Computed values

[PBE+D3(BJ)] cassiterite (SnO2): bulk modulus B0 = 181 GPa [observed: bulk modulus 212.3 GPa (cassiterite (rutile structure), 298 K, adiabatic)]
[r²SCAN] V4Ni3AgO12 in C2/m: total magnetic moment per atom = 0.05 μ_B/atom
[PBE] Ni6NbTa in Pmm2, -0.75% (100) biaxial strain: lattice parameter a = 4.277 Å, lattice constant b = 5.075 Å, c-axis lattice parameter = 4.518 Å, ρ = 10.60 g/cm3, average distance from each atom to its closest neighbor = 2.516 Å, shortest Ta–X distance (X in the first shell) = 2.541 Å
[PBEsol] PdPtCoMn in Pmmm: volume = 13.2 Å3/atom
[r²SCAN] FeLi2O3 in Cmc2_1, (100) biaxial strain, ε∥ = +2%, ε⊥ = 0: total magnetic moment per atom = 0.00 μ_B/atom
[r²SCAN] MgBaF2Br2 in Cm, at the lattice parameters of BaMgF2Cl2: CBM effective mass = 0.81 m_e
[PBEsol] infinite-layer CuCaO2, -1.5% (100) biaxial strain: c-axis lattice parameter = 3.106 Å, ρ = 4.988 g/cm3, average distance from each atom to its closest neighbor = 2.034 Å, shortest Ca–X distance (X in the first shell) = 2.441 Å, longest Ca–neighbour distance in the first coordination sphere = 2.477 Å, lattice strain perpendicular to the (100) planes = 0.914 % [observed: unstrained CuCaO2 (tetragonal, P4/mmm): a = 3.85, c = 3.16 Å]
[MACE-MPA-0 (machine-learned potential)] MoWTaC3 in P3m1: frequency of the lowest Γ-point optical mode (negative values denote imaginary frequencies) = -56.58 cm⁻¹